Calculated properties

Li4Cl3F (Pm-3m, #221) / DFT (LDA) (remark: doubtful: the cell and its end members may not have kept one structure) / energy of mixing ΔE_mix (reference states: LiF and LiCl, both in space group Fm-3m): 118.3 meV/atom